Simulation summary

La$_{2}$Pt$_{4}$AsP$_{3}$ in P$\bar{4}$m2, no. 115 / HSE06 / calculated band gap: 0.00 eV
CaLa2N2 in Immm / r²SCAN / Ca-3d N(E$_{F}$) per eV per Ca atom: 0.26 / La-5d N(E$_{F}$) per eV per La atom: 0.49 / La-4f N(E$_{F}$) per eV per La atom: 0.054 / N-2p N(E$_{F}$) per eV per N atom: 0.061
C2H7CuNO6P2 in P21/c / r²SCAN+rVV10 / convex hull distance ΔE$_{hull}$: 134 meV atom⁻¹ / atomisation energy per atom: 4.45 eV per atom / density: 2.53 g/cc
Ca$_{3}$MgS$_{4}$ in P4/mmm, no. 123 / r²SCAN / Mg–S nearest-neighbor distance: 2.66 Å / Ca–S nearest-neighbor distance: 2.72 Å
La$_{10}$Ga$_{3}$Ge$_{3}$ in P$\bar{6}$2m, no. 189 / r²SCAN / E$_{form}$: -0.65 eV per atom
InSbTe$_{3}$ in Pnma, no. 62, antimony-121 Mössbauer spectra / r²SCAN+rVV10 / antimony isomer shift referenced to InSb: -5.51 mm/s / Sb quadrupole coupling constant: 7.56 mm/s / principal EFG component V$_{zz}$ at the Sb site: -17.2 ×10²¹ V/m² / η of the EFG at Sb: 0.12
La$_{2}$CoNi in R3m, no. 160 / r²SCAN+rVV10 / E$_{form}$: -0.06 eV per atom
Zr$_{6}$FeZn$_{2}$ in P$\bar{6}$2m, no. 189 / r²SCAN / Zr-4d N(E$_{F}$) per eV per Zr atom: 1.15 / Fe-3d N(E$_{F}$) per eV per Fe atom: 0.81 / Zn-3d N(E$_{F}$) per eV per Zn atom: 0.027
ordered YGa$_{1.5}$Al$_{0.5}$ in Cm, no. 8 / r²SCAN / intensity reflection coefficient at 450 nm: 55 % / intensity reflection coefficient at 550 nm: 52 % / intensity reflection coefficient at 633 nm: 49 % / intensity reflection coefficient at 650 nm: 50 %
C$_{10}$H$_{8}$MnN$_{14}$ in P$\bar{1}$, no. 2 / HSE06 / calculated minimum vertical gap between the valence and conduction bands: 2.85 eV
Pd$_{9}$Cu$_{2}$Bi in P4/mmm, no. 123 / r²SCAN / K$_{0}$: 164 GPa
Ba2Ni2Ag in Immm / r²SCAN / interband imaginary permittivity ε″ at 0.5 eV: 33 / interband imaginary permittivity ε″ at 0.75 eV: 29 / interband imaginary permittivity ε″ at 1 eV: 24 / interband imaginary permittivity ε″ at 1.25 eV: 22 / interband imaginary permittivity ε″ at 1.5 eV: 18 / interband imaginary permittivity ε″ at 2 eV: 16